Simulation summary

Au₄Cs₁₂Rb₃ (space group Im3̄m)
functional: r2SCAN
modulus of rigidity: 2 GPa
Young's modulus (Y): 4 GPa

CdGaSbTe (space group Pca2₁)
functional: r²SCAN+rVV10
modulus of rigidity: 22 GPa
Young's modulus (Y): 56 GPa